{"compound": "K2CdPb", "space_group": "Cmcm", "system": "(001) surface, ending in K2Pb over Cd, from the bulk band edges", "method": "HSE06", "VBM depth below vacuum [eV]": 2.86}
{"compound": "Ba₂GeTe₂S₂ (001) surface", "space_group": "P2₁/m", "system": "Ba termination above Te and 2 S", "method": "r2SCAN+rVV10", "γ_surf [J m⁻²]": 0.48}
{"compound": "Ba(N₃)Cl (001) surface", "space_group": "P2₁/m", "system": "N termination above 2 N", "method": "r2SCAN", "E_SS − E_V (filled surface states) [eV]": 0.29, "scalar surface stress ½ Tr f (positive if tensile) [N/m]": 0.6}
{"compound": "monoclinic ZrO₂", "system": "H interstitial adjacent to Cl incorporated on the O sublattice", "method": "r2SCAN", "complex binding energy (Cl_O• + Hᵢ• ⇌ (Cl_O-Hᵢ)••, > 0 is attractive) [eV]": 0.07, "complex binding energy (Cl_O• + Hᵢ′ ⇌ (Cl_O-Hᵢ)×, > 0 is attractive) [eV]": 0.44, "complex binding energy (Cl_O× + Hᵢ′ ⇌ (Cl_O-Hᵢ)′, > 0 is attractive) [eV]": 0.38}
{"compound": "BaIn₂P₂ (0001) surface", "space_group": "P6₃/mmc", "system": "a half-occupied layer of Ba termination above P", "method": "r2SCAN+rVV10", "remark": "The ionisation energy lies outside the usual range, so it may be wrong", "empty surface state depth below E_C [eV]": 0.78, "scalar surface stress ½ Tr f (positive if tensile) [N/m]": 0.7}
{"compound": "Ba₂SrSeO₆", "space_group": "Fm3̄m", "system": "electron trapped by its own lattice distortion", "method": "r2SCAN", "polaron stabilization energy [eV]": 0.89, "trap level below the conduction band edge [eV]": 2.35, "lattice deformation energy [eV]": 1.46}
{"compound": "Hf₃O₃N₂", "space_group": "Cmcm", "system": "Nb incorporated on the Hf sublattice, 8f lattice site located at 0, 0.14, 0.56", "method": "HSE06", "remark": "further charges may be stable", "ε(+/0) − E_v [eV]": 3.01, "donor ionization energy (+/0) [eV]": 1.57, "acceptor ionization energy (0/-) [eV]": 3.57, "E_c − ε(0/-) [eV]": 1.01, "ε(-/3-) − E_v [eV]": 4.31, "E_c − ε(-/3-) [eV]": 0.26}
{"compound": "C₇H₆CuMo₂N₄O₇ (102) surface", "space_group": "P1̄", "system": "O (out of OH) termination above O, O, H (out of OH) and MoC₃OH₃, from the bulk band edges", "method": "r2SCAN+rVV10", "E_vac − E_CBM [eV]": 4.96}
{"compound": "InSiO₃", "space_group": "P3̄1m", "system": "H interstitial, in the growth regime where the defect forms most readily", "method": "r2SCAN with HSE06 band edges", "formation energy for E_F in the middle of the band gap [eV]": 1.25}
{"compound": "Mn₇Pd₉", "space_group": "I4/mmm", "system": "rhodium dissolved at low concentration", "method": "r2SCAN", "remark": "it replaces Pd; with a chemical potential of -0.35 eV for the replaced atom", "ΔH_sol (elemental solute reference) [eV]": 0.11}
{"compound": "baddeleyite-type HfO₂", "system": "F interstitial adjacent to Zr incorporated on the Hf sublattice", "method": "r2SCAN", "remark": "Zr_Hf–F_i(+1) can rearrange into a lower defect; Zr_Hf–F_i can rearrange into a lower defect; F_i(+1) can rearrange into a lower defect; F_i can rearrange into a lower defect", "complex binding energy (Zr_Hf× + Fᵢ• ⇌ (Zr_Hf-Fᵢ)•, > 0 is attractive) [eV]": 0.04}
{"compound": "beta-SrCN₂", "space_group": "R3̄m", "system": "O incorporated on the N sublattice", "method": "DD-RSH-CAM", "ε(+/0) − E_v [eV]": 4.32, "donor ionization energy (+/0) [eV]": 1.66, "acceptor ionization energy (0/-) [eV]": 4.55, "E_c − ε(0/-) [eV]": 1.43}
{"compound": "Cu₂InAlTe₄", "space_group": "I4̄2m", "system": "Ni incorporated on the Cu sublattice, in the growth regime where the defect forms most readily", "method": "r2SCAN+rVV10 with HSE06 band edges", "remark": "further charges may be stable", "formation energy in the +2 charge state with the Fermi level at the valence band maximum [eV]": 1.22, "formation energy in the +1 charge state with the Fermi level at the valence band maximum [eV]": 0.29, "formation energy in the 0 charge state with the Fermi level at the valence band maximum [eV]": 0.70, "formation energy in the -1 charge state with the Fermi level at the valence band maximum [eV]": 1.80}
{"compound": "Ti₃CN₂ (010) surface", "space_group": "Immm", "system": "Ti₃CN₂ termination above Ti₃CN₂", "method": "r2SCAN", "work function φ [eV]": 3.11}
{"compound": "cubic perovskite BaTiO₃ (100) surface", "system": "TiO₂ termination above BaO, from the bulk band edges", "method": "r2SCAN", "VBM depth below vacuum [eV]": 7.04}
{"compound": "Zn₃Se₂S", "space_group": "Cc", "method": "r2SCAN", "formation energy from the elements [eV/atom]": -0.89}